DFT results

compound & symmetry & case & functional & remark & result \\
\hline
Au$_2$Cs$_2$S$_4$Sn & Fddd & neutral gold vacancy (VAu), 36-atom cell & DFT-HSE06 & doubtful: the k-mesh, or the interpolation on it, may be too coarse & calculated widest gap near the Fermi level 2.698 eV; calculated gap between filled and empty levels 0.000 eV \\
AlCuNi$_2$(110) surface & Pmmm & 4.1 Å film & PET-OMat-S (machine-learned potential) & - & surface energy 1.66 J/m² \\